At the DFT-r2SCAN level, TmPtGa (Pnma) shows a perceptual lightness L* of 74, an a* coordinate in CIELAB color space of 1, a colour coordinate b* of 6 and a C*_ab of 6.
At the r2SCAN+U shifted to the HSE06 gap level, MgTiW(PO₄)₃ (Cc) shows a long-wavelength refractive index of 1.79, an ε_∞ of 3.22, a n at 589 nm of 1.82, a long-wavelength birefringence of 0.051, an optical birefringence at 589 nm of 0.100 and a direct-transition absorption onset at α = 1 × 10⁴ cm⁻¹ of 1.91 eV.
According to r2SCAN+rVV10, In₂USnSe₄ (P2/m) has an unsigned on-site spin magnetic moment (U, w/ SOC) of 1.93 μ_B.
According to r2SCAN+rVV10, Rb₂KNpCl₆ (P2₁/c) has a m_e* (DOS) of 18 m₀, a N_C (300 K) of 1.9e+21 cm⁻³, a CB1–CB2 separation within the CBM spin channel of 0.00 eV, an energy distance to the bottom of the conduction band of opposite spin of 0.77 eV, a valence-band density-of-states effective mass of 17 m₀ and a N_v at 300 K of 1.7e+21 cm⁻³.
According to r2SCAN+rVV10, Sr₂La₄Sb₃N₂ (I4/mmm) has a 5p-projected electron count per Sb site in the occupied bands of 4.2, an occupied Sb 5p band center relative to the Fermi level of -2.17 eV, a 2p-projected electron count per N site in the occupied bands of 4.0 and an occupied N 2p band center relative to the Fermi level of -2.51 eV.
At the DFT-r2SCAN level, CoNi₃Al₄ (P4/mmm) shows a largest local spin moment inside an integration sphere of 0.71 μ_B.
According to DFT-HSE06, Tl₄Mg₃SnF₁₂ (Im3̄m) has a calculated band-gap energy of 4.30 eV.
At the r2SCAN+rVV10 level, Ag₃SbTe₃ (R3̄) shows a mean Bader effective charge Q_B of Ag of 0.15 e, a mean Bader effective charge Q_B of Sb of 0.66 e and a mean Bader effective charge Q_B of Te of -0.36 e.
According to DFT-r2SCAN, Fe₆Pd₅Pt (Immm) has a product of resistivity and electron mean free path along the least favourable axis of 10.3 ×10⁻¹⁶ Ω m² and a spin polarization of the current of 45 %.
At the r2SCAN+rVV10 level, Rb₂HfBrCl₅ (I4mm) shows an effective mass of electrons in the (001) plane of 2.5 m₀ and an electron effective mass m_e* along the c direction of 1.2 m₀.
At the DFT-r2SCAN level, ordered ScAs₀.₂P₀.₈ (I4/m) shows a zz component of the As electric-field-gradient tensor in its principal axis system of -1.13 ×10²¹ V/m², an EFG asymmetry parameter η at the As site of 0.00, a modulus of the arsenic nuclear quadrupole coupling e²Qq/h of 8.47 MHz, a highest-frequency As NQR line of 4.23 MHz, a zz component of the P electric-field-gradient tensor in its principal axis system of -0.23 ×10²¹ V/m² and an EFG asymmetry parameter η at the P site of 0.04.
At the r2SCAN+rVV10 level, iridium(III) iodide (IrI₃) (R3̄) shows an average Bader volume of Ir of 18.4 Å^3 and an average Bader volume of I of 37.5 Å^3.